First-principles data

tantalum niobium molybdenum selenide (TaNbMo2Se8) (Cm) was studied in MS-B86bl (remark: doubtful: it includes the strain energy of another functional's geometry), where its mixing energy relative to TaMoSe4 and NbMoSe4 in the C2/m structure equals -0.123 meV/atom.
A substitutional selenium impurity at the nitrogen site (SeN) (site 1 of 6) in hafnium zirconium titanium nitride (HfZr4TiN6) (P3m1) (1 in 18) was studied in BEEF-vdW, where its average DOS within approximately ±0.4 eV of the Fermi level equals 0.359 states/eV per atom.
A neutral Zr-on-Li antisite in LiZrPdIn (F-43m) (32-atom cell) was studied in r²SCAN+D3(BJ), where its total magnetization of the cell equals 3 Bohr magnetons and its maximum local spin moment equals 1.171 Bohr magnetons.
Mo6SbAs (Pm-3) was studied in DFT (r2SCAN), where its average volume per atom equals 16 Å^3/atom.
rock-salt SrPo(001) (13.5 Å film) was studied in HISS+SOC, where its theoretical lowest direct bandgap equals 1.869 eV.
Cr substituting for Sn in rock-salt SnSe (Fm-3m) (1 in 16) was studied in PBEsol+DMFT, where its highest long-lived on-site d-electron moment in the paramagnetic (PM) phase equals 4.705 Bohr magnetons and its largest unscreened (instantaneous) d-shell local moment equals 4.738 Bohr magnetons.
Within TM, a neutral selenium-on-sulfur antisite (SeS) (site 3 of 7) in Cd7HgS7Se (R3m) (48-atom cell, from the pure elements) (remark: doubtful: it includes the strain energy of another functional's geometry) is found to have an E_f of 0.2 eV.
indium bismuth sulfide (InBiS2) (C2/m) was studied in DFT-PBEsol, where its E_f equals -0.4 eV per atom.